| compound | case | theory | remark | result |
|---|---|---|---|---|
| Si(100)-(2×1) surface with one NH2 and one H per dimer and all NH2 groups aligned on one side of the row | reaction MoO2Cl2 → MoOCl2* + O*, A = 1.18 nm² per cell | optB88-vdW//r2SCAN+rVV10 | r2SCAN+rVV10 missed its lab check on barriers; an approximate top, which may be no true saddle; its electronic state is in doubt | activation energy from the adsorbed state 0.70 eV; saddle-point energy relative to the isolated reactants -0.52 eV |
| Ru(0001)-(1×1)-H with H in fcc sites | reaction Ru(tmm)(CO)3 → Ru(CO)3* + tmm* (Ru(tmm)(CO)3 = tricarbonyl(trimethylenemethane)ruthenium), A = 1.01 nm² per cell | optB88-vdW//r2SCAN+rVV10 | r2SCAN+rVV10 missed its lab check on barriers; the saddle may be that of another motion | activation energy from the adsorbed state 1.65 eV; saddle-point energy relative to the isolated reactants 1.08 eV |
| amorphous HfO2 surface with an OH density of 6.7 nm⁻² | reaction C6H15Si* + H2O → C6H16OSi + H* at a full inhibitor layer of butyl(dimethylamino)dimethylsilane (bound by SiMe2(nBu)(NMe2) + H* → SiC6H15* + C2H7N; 2.5 per nm²), A = 1.19 nm² per cell | optB88-vdW//r2SCAN+rVV10 | r2SCAN+rVV10 missed its lab check on layers' densities and losses; one patch of a glass that a learned potential made; the saddle may be that of another motion | activation energy from the adsorbed state 1.18 eV; saddle-point energy relative to the isolated reactants 0.20 eV |
| clean TiN(100) surface | reaction [CHO2]* + Mo(CO)6 → [CHO2]Mo(CO)5* + CO at a full inhibitor layer of HCOOH (bound by HCOOH → CHO2* + ½ H2; 5.6 per nm²), less one molecule per cell,, A = 1.78 nm² per cell | optB88-vdW//r2SCAN+rVV10 | not checked against measurements; from a constrained structure, not a true saddle; its electronic state is in doubt | activation energy from the adsorbed state 1.60 eV |
| hydroxylated monoclinic ZrO2(-111), with 4.5 bridging OH per nm², carrying the product of O-H* + RuCpEt(CO)2 → O-RuEt(CO)2* + CpH | reaction RuEt(CO)2* + H2 → RuH(CO)2* + C2H6, 1.33 nm² cell | r2SCAN+rVV10 | not checked against measurements; a higher saddle may lie on the way; the reference surface relaxed to a lower form | activation energy from the adsorbed state 0.57 eV; saddle-point energy relative to the isolated reactants 0.49 eV |
| Si0.5Ge0.5(100), with OH on each dimer's Si and H on its Ge, on alternate sides of the row | reaction Ge-H* + MoOCl4 → Ge-(MoOCl4·H)*, 1.22 nm² cell | optB88-vdW//r2SCAN+rVV10 | r2SCAN+rVV10 missed its lab check on barriers; an electron probably moves on adsorption; one random arrangement of the alloy | activation energy from the adsorbed state 1.20 eV |
| bare c-TaN(100) (distorted) | reaction [C5H4N]* + MoCl5 → Cl* + [C5H4N]MoCl4* at a full inhibitor layer of pyridine (bound by pyridine → C5H4N* + ½ H2; 5.2 per nm²), A = 1.54 nm² per cell | rev-vdW-DF2//r2SCAN+rVV10 | not checked against measurements; a structure isn't fully relaxed; from a constrained structure, not a true saddle; the adsorbed precursor is ionized, so this holds only at about one per cell; the ideal slab's distortion is peculiar to this cell; the reference layer relaxed to a lower form | activation energy from the adsorbed state 5.31 eV |
| amorphous Al2O3 with 7.2 OH per nm² | reaction C5H7O2* + H2O → Hacac + OH* at a full inhibitor layer of acetylacetone (enol) (bound by Hacac + OH* → C5H7O2* + H2O; 3.6 per nm²), 1.11 nm² cell | r2SCAN+rVV10 | this method missed its lab check on layers' densities and losses; one patch of a glass that a learned potential made; the slab has a lower form; the top comes before the co-reactant splits | activation energy from the adsorbed state 1.35 eV; saddle-point energy relative to the isolated reactants 0.47 eV |
| amorphous SiO2 surface with an OH density of 4.1 nm⁻² | reaction O-H* + Mn(iPr-amd)2 → O-Mn(iPr-amd)* + HiPr-amd (Mn(iPr-amd)2 = bis(N,N'-diisopropylacetamidinato)manganese) at a full inhibitor layer of (dimethylamino)trimethylsilane (bound by SiMe3(NMe2) + H* → SiC3H9* + C2H7N; 2.8 per nm²), less one molecule per cell,, A = 1.45 nm² per cell | rev-vdW-DF2//r2SCAN+rVV10 | not checked against measurements; crowded by its periodic images; one patch of a glass that a learned potential made; the slab has a lower form | activation energy from the adsorbed state 0.79 eV |
| clean Cu(111) | reaction Ir(MeCp)(chd) → C12H14Ir* + H* (by C-H scission; Ir(MeCp)(chd) = (1,3-cyclohexadiene)(methylcyclopentadienyl)iridium), A = 0.88 nm² per cell | optB88-vdW//r2SCAN+rVV10 | r2SCAN+rVV10 missed its lab check on barriers | activation energy from the adsorbed state 1.20 eV; saddle-point energy relative to the isolated reactants 0.38 eV |
| amorphous Si3N4 with 4.3 NH2 and 4.3 NH per nm², carrying the product of N-H* + CoCp2 → N-Co(C5H5)* + CpH | reaction Co(C5H5)* + H2 → CoH* + CpH, A = 1.16 nm² per cell | HSE06-D3(BJ)//r2SCAN+rVV10 | not checked against measurements; a bond of the adsorbed molecule is much longer than in the gas; includes a rearrangement of the surface; its edge-sharing tetrahedra may be unusually reactive; one patch of a glass that a learned potential made; the precursor's own reaction is doubtful; the reference surface relaxed to a lower form; the slab has a lower form | activation energy from the adsorbed state 0.90 eV |
| bare W(110) | reaction C11H26NSi* + H2O → C11H27NOSi + H* at a full inhibitor layer of (dimethylamino)dimethyl(octyl)silane (bound by SiMe2(nOct)(NMe2) → SiC11H26N* + CH3*; 1.3 per nm²), 1.48 nm² cell | RPBE//r2SCAN+rVV10 | r2SCAN+rVV10 missed its lab check on layers' densities and losses; crowded by its periodic images; the adsorbed and transition states count from slightly different forms of the surface; the reference surface relaxed to a lower form | activation energy from the adsorbed state 1.47 eV |
| amorphous Ta2O5 (4.7 OH per nm²) that has undergone O-H* + MoO2Br2 → O-MoO2Br* + HBr | reaction MoO2Br* + H2 → MoHOBr(OH)*, A = 1.27 nm² per cell | HSE06-D3(BJ)//r2SCAN+rVV10 | not checked against measurements; one patch of a glass that a learned potential made; the precursor's own reaction is doubtful; the reference surface relaxed to a lower form; the slab has a lower form | activation energy from the adsorbed state 1.59 eV; saddle-point energy relative to the isolated reactants 1.46 eV; ΔE, separated reactants → adsorbed products 0.35 eV |
| OH-terminated 4H-SiC(0001) (one OH per surface Si atom) | reaction Ru(PhEt)(Et-chd) → Ru(PhEt)* + Et-chd (with further changes of bonds; Ru(PhEt)(Et-chd) = (1-ethyl-1,4-cyclohexadiene)(ethylbenzene)ruthenium), A = 0.98 nm² per cell | r2SCAN+rVV10 | this method missed its lab check on barriers; a lower path may exist; crowded by its periodic images; from a constrained structure, not a true saddle; on the hexagonally stacked one of this polytype's two terraces | activation energy from the adsorbed state 2.77 eV |
| Ge(100)-(2×1) with H-Ge-Ge-H surface dimers (one H per dimer atom) | reaction MoF6 → MoF5* + F*, A = 1.28 nm² per cell | HSE06-D3(BJ)//r2SCAN+rVV10 | r2SCAN+rVV10 missed its lab check on barriers; a structure isn't fully relaxed; an electron probably moves on adsorption; its electronic state is in doubt | activation energy from the adsorbed state 1.41 eV |
| amorphous MoO3 with 4.1 OH per nm² (a model of molybdenum's native oxide), carrying the product of Mo(cht)(CO)3 → Mo(cht)(CO)2* + CO | reaction Mo(cht)(CO)2* + H2 → MoH(cht)(CO)2* + H* (with that H on an atom that held the fragment), 1.46 nm² cell | optB88-vdW//r2SCAN+rVV10 | not checked against measurements; a higher saddle may lie on the way; a lower path may exist; a spin crossing wasn't calculated; one patch of a glass that a learned potential made; the adsorbed and transition states count from slightly different forms of the surface; the precursor's own reaction is doubtful; the reference surface relaxed to a lower form; the surface rearranged as it relaxed | activation energy from the adsorbed state 2.04 eV |
| a-TiO2 (4.1 OH nm⁻²) bearing O-Mo(CO)3(cht·H)* from O-H* + Mo(cht)(CO)3 → O-Mo(CO)3(cht·H)* | reaction Mo(CO)3(cht·H)* + H2 → MoH(CO)3* + cht·H2, A = 1.46 nm² per cell | rev-vdW-DF2//r2SCAN+rVV10 | not checked against measurements; one patch of a glass that a learned potential made | activation energy from the adsorbed state 1.13 eV; saddle-point energy relative to the isolated reactants 1.04 eV; ΔE, separated reactants → adsorbed products 0.15 eV; reaction energy between isolated reactants and isolated products 0.89 eV; reaction energy from the separated reactants to the separated products, with the surface annealed 0.27 eV; desorption energy E_des of the gas-phase product 0.74 eV |
| disordered RuO2 layer on Ru(0001), with 3.8 OH per nm² (a model of ruthenium's native oxide) | reaction Ru(acac)3 → C15H20O6Ru* + H* (by C-H scission; Ru(acac)3 = tris(acetylacetonato)ruthenium), A = 1.57 nm² per cell | r2SCAN+rVV10 | this method missed its lab check on barriers; one patch of a glass that a learned potential made | activation energy from the adsorbed state 1.33 eV; saddle-point energy relative to the isolated reactants -0.53 eV |